Calculated properties

PBEsol on HSE06 geometries gives Au on Ga's site in wurtzite GaN (P63mc) (charge +1, spin 3/2, about C3v symmetry, nucleus: Ga with 4 N at 1.94 to 1.96 Å, 3.23 Å from the atom with the most spin, mean of 3 alike) a nuclear quadrupole coupling constant (NQCC) of gallium-69 of 10.3 MHz and a spin density integrated over the atom's Voronoi cell of 0.006 electrons.
r²SCAN on HSE06 geometries gives a complex of a Be-for-Ga substitution and a vacancy on the Ga sublattice in monoclinic Ga2O3 (charge -1, spin 1/2, on the Ga site with 4 O at a mean 1.84 Å and the Ga site with 6 O at a mean 2.00 Å, about C1 symmetry, nucleus: Ga with 4 O at 1.81 to 1.85 Å, 4.07 Å from the atom with the most spin) (remark: this charge is never the stable one; the ground state is unsure) a nuclear quadrupole coupling constant (NQCC) of gallium-69 of -19.9 MHz and a spin density integrated over the atom's Voronoi cell of 0.001 electrons.